Simulation summary

Ge3TiO8 (C2/m), on the lattice of Ge3SiO8 / LDA / computed band gap: 1.7 eV
PbSbAsO6 (#149), +2% equibiaxial strain in (0001) / HSE06@PBE / computed band gap: 2.8 eV
t-zirconia, uniaxial strain ∥ [100]: +1.6% / GGA-PBEsol / computed band gap: 3.9 eV; vs measured: unstrained ZrO2 (tetragonal, P42/nmc): band gap = 5.8 eV
LiFeN (P63mc), +1.5% uniaxial strain along [0001], other dimensions held / HSE06 / computed band gap: 1.0 eV
ScGe2SbS5 (#156) / rev-vdW-DF2 / computed band gap: 0.8 eV
Sr2AlBiO6 (Fm-3m), at 9 GPa / GGA-PBE / computed band gap: 0.9 eV
ruthenium monosilicide (#198), at the lattice parameters of CoSi / vdW-DF-cx / computed band gap: 0.2 eV
cubic SrVO3 (Pm-3m), no spin / GGA-PBE / computed band gap: 0.0 eV
In2GaAs3 (#156), at the lattice parameters of In2GaP3 / RPBE / computed band gap: 0.3 eV
In2GaPAs2 (#156), uniaxial strain ∥ [0001]: +1% / GGA-PBEsol / computed band gap: 0.0 eV
In4As3P (#215), uniaxial strain ∥ [001]: +1.5% / PBE0 / computed band gap: 0.0 eV
rock-salt cadmium sulfide / B3LYP / computed band gap: 1.4 eV; vs measured: CdS (phase not stated): band gap = 2.4 eV (bulk macrocrystals)
zinc telluride (#181), under biaxial strain of +2.25% in the (0001) plane, other dimensions fixed / HSE06@PBE / computed band gap: 0.9 eV; vs measured: unstrained ZnTe (zincblende, F-43m): band gap = 2.3 eV
zirconium disulfide (#164) / HSE03 / computed band gap: 1.2 eV; vs measured: band gap = 1.7 eV
arsenic trioxide, sheet / vdW-DF2 / computed band gap: 4.3 eV
CsRb3Au4 (#123), ordered P4/mmm structure with 50% unlike-atom pairs / r²SCAN / computed band gap: 0.6 eV